{"formula": "α-quartz GeO₂", "sg": "P3₁21, #152", "case": "yttrium incorporated on the germanium sublattice adjacent to yttrium incorporated on the germanium sublattice, defect charge -1, electron spin 1/2, point symmetry ~C1", "xc": "HSE06", "remark": "this charge is never the stable one", "total germanium spin population [electrons]": -0.02, "total oxygen spin population [electrons]": 1.02, "total yttrium spin population [electrons]": 0.00}